DFT results

Task: estimate the r2SCAN+rVV10 result for Mo2 O6 Sc1 (P21/c).
Answer: average volume per atom 11.3 Å³/atom

Task: estimate the DFT-r2SCAN result for Ag1 Ba1 Gd1 Te3 (Cmcm).
Answer: average volume per atom 33.2 Å³/atom